| formula | symmetry | case | theory | remark | substitutional energy [eV] |
|---|---|---|---|---|---|
| Rh3NiZn4 | P4/mmm, tetragonal | Au incorporated on the Rh sublattice (Au(Rh)) (8-fold site), 1-in-12 replacement | PET-MAD-S 1.6 (machine-learned potential) | - | -0.09 |
| Ba2Pt3ZnSi4 | C222, orthorhombic | La incorporated on the Ba sublattice (La(Ba)), 1-in-6 replacement | BEEF-vdW | doubtful: it includes the strain energy of another functional's geometry | -1.34 |
| TiRu2NiAl2 | P4mm, tetragonal | Sn incorporated on the Al sublattice (Sn(Al)) (next to 5 Al, 4 Ni, 4 Ru and 1 Ti), 1-in-8 replacement | BEEF-vdW | doubtful: it includes the strain energy of another functional's geometry | 1.25 |
| MgBeSi2As4 | I-4, tetragonal | Sb incorporated on the Si sublattice (Sb(Si)) (site 2 of 2), 1-in-16 replacement | WC | doubtful: it includes the strain energy of another functional's geometry | 1.16 |
| LaMnGe | P4/nmm, tetragonal | Ga incorporated on the Ge sublattice (Ga(Ge)), 1-in-8 replacement | r²SCAN+rVV10 | doubtful: it includes the strain energy of another functional's geometry | 0.60 |
| CoNi2Cu | P4/mmm | Au substituting for Cu, 1 in 8 | DFT-PBEsol | - | 0.26 |
| InBiO4 | P2/c, monoclinic | N incorporated on the O sublattice (N(O)) (next to 2 Bi and 1 In), 1-in-16 replacement | DFT-PBEsol | - | 4.32 |
| Pt2Al3 | P-3m1, trigonal | Zr incorporated on the Al sublattice (Zr(Al)) (6-fold site), 1-in-18 replacement | hybrid DFT (HSE06) | - | 1.19 |
| palladium silicide | P31m, trigonal | Bi incorporated on the Pd sublattice (Bi(Pd)) (4-fold site), 1-in-18 replacement | hybrid DFT (HSE06) | - | 4.35 |
| Hf3Zn3N | Fd-3m, cubic | Ta incorporated on the Hf sublattice (Ta(Hf)), 1-in-12 replacement | vdW-DF2 | doubtful: it includes the strain energy of another functional's geometry | 0.66 |
| pyrite-type zinc peroxide | - | Ga incorporated on the Zn sublattice (Ga(Zn)), 1-in-16 replacement | DFT-PBEsol | - | 0.84 |
| In3GaAl2As6 | Pm, monoclinic | Ge incorporated on the Al sublattice (Ge(Al)) (site 2 of 2), 1-in-4 replacement | r²SCAN+D3(BJ)-ATM | doubtful | 1.87 |
| ordered CaZn2Ge0.5Si1.5 | C222, orthorhombic | As incorporated on the Si sublattice (As(Si)) (5-fold site), 1-in-9 replacement | PET-OMat-S (machine-learned potential) | - | -0.40 |
| μ-phase Ta7Ni6 | - | W incorporated on the Ta sublattice (W(Ta)) (15-fold site), 1-in-28 replacement | r²SCAN+SOC | doubtful: it includes the strain energy of another functional's geometry | 0.56 |
| ScTiNi4Al2 | P4/mmm, tetragonal | In incorporated on the Al sublattice (In(Al)) (14-fold site), 1-in-8 replacement | hybrid DFT (HSE06) | - | 0.53 |
| CoCuAl4 | P3m1, trigonal | Ga incorporated on the Al sublattice (Ga(Al)) (next to 9 Al and 3 Cu), 1-in-16 replacement | optB88-vdW | doubtful: it includes the strain energy of another functional's geometry | 0.24 |
| geikielite (magnesium titanate) | - | C incorporated on the O sublattice (C(O)), 1-in-24 replacement | DFT (r2SCAN) | - | 9.11 |
| In2Ga4AlSb7 | Imm2, orthorhombic | Te incorporated on the Sb sublattice (Te(Sb)) (next to 1 Ga and 3 In), 1-in-14 replacement | DFT-PBEsol | doubtful: it includes the strain energy of another functional's geometry | -0.03 |
| In2Ga2PAs3 | Amm2 | Al substituting for In, 1 in 8 | DFT (r2SCAN) | - | -0.58 |
| Sc3Zr | C2/m, monoclinic | Nb incorporated on the Sc sublattice (Nb(Sc)) (site 1 of 3), 1-in-24 replacement | hybrid DFT (HSE06) | - | 0.14 |
| SnTeS4 | Pmn2_1, orthorhombic | In incorporated on the Te sublattice (In(Te)), 1-in-4 replacement | HSE06+D3(BJ) | doubtful: it includes the strain energy of another functional's geometry | -1.75 |
| silver carbonate | P-6, hexagonal | Al incorporated on the C sublattice (Al(C)) (site 1 of 3), 1-in-6 replacement | SevenNet-l3i5 (machine-learned potential) | - | -1.60 |
| BaV2P4O14 | P-1 | Cl substituting for O (site 5 of 7), 1 in 28 | DFT (r2SCAN) | - | 3.59 |
| Cu3PS2Se2 | Pmn2_1, orthorhombic | Br incorporated on the Se sublattice (Br(Se)) (site 1 of 2), 1-in-8 replacement | DFT (r2SCAN) | - | 0.37 |